Simulation summary

MnP-type PtSi, (010)-oriented surface, 7.3 Å slab by optB86b-vdW -> density of states within about 0.4 eV of the Fermi level 0.415 states/eV per atom
NbW2MoS8 (P-6m2) by PBE+D3(BJ) (remark: doubtful) -> density of states within about 0.4 eV of the Fermi level 0.188 states/eV per atom
δ′-NNb, substitutional tantalum impurity at the niobium site (TaNb), Ta doping level: 25% by GGA-PBEsol -> density of states within about 0.4 eV of the Fermi level 0.200 states/eV per atom
Se5Te4 (#1) by PBE+D4 -> formation energy 0.00 eV per atom
Sc2InN3 (P-3m1), (10-10) surface, 8.4 Å film by GGA-PBEsol -> calculated band gap 0.26 eV
LaFe4Sb12 (Im-3), Co substituting for Fe, 25% Co by GGA-PBE (remark: doubtful: the average over energy may be far from the value at the Fermi level itself, and can even change the other way) -> density of states within about 0.4 eV of the Fermi level 0.237 states/eV per atom
AsBaLi2MgO8P (#143) by PBEsol+D3 -> volume 11.4 Å³ per atom
MnTe2 (#205), (001)-oriented surface, 10.1 Å slab by PET-OMat-S (machine-learned potential) -> surface energy 0.48 J/m²
Si4VW (#65), (010)-oriented surface, 7.8 Å slab by PBE+rVV10L (remark: doubtful: it includes the strain energy of another functional's geometry) -> surface energy 2.60 J/m²
HfTaNbC3 (P3m1), neutral Hf-on-Nb antisite, 24-atom cell by LAK -> density of states within about 0.4 eV of the Fermi level 0.254 states/eV per atom
B1 MgO, substitutional nitrogen impurity at the oxygen site (NO), 1 out of 16 by HSEsol -> calculated widest gap near the Fermi level 5.016 eV, calculated gap between filled and empty levels 0.000 eV, net spin moment of the cell 1 μB, largest spin moment on one atom 0.506 μB [experiment: undoped MgO (Fm-3m): band gap = 7.7 eV (direct, optical)]
BiSb3Se2Te4 (#8), sheet, 1-layer slab by RPBE+D3 -> ionization potential 4.90 eV
BaSrTi2O6 (P4mm) by r²SCAN -> lattice constant a 3.950 Å, lattice constant c 7.977 Å
Cu3O12Sn4Sr (#204) by PBE+U -> largest spin moment on one atom 0.671 μB
wurtzite BP, (10-10)-oriented surface, 5.5 Å slab by PET-OMAD-S (machine-learned potential) -> surface energy 1.69 J/m²
C40 Si2Ta (#180), (0001)-oriented surface, 6.6 Å slab by GGA-PBEsol (remark: doubtful: it includes the strain energy of another functional's geometry) -> surface energy 2.61 J/m²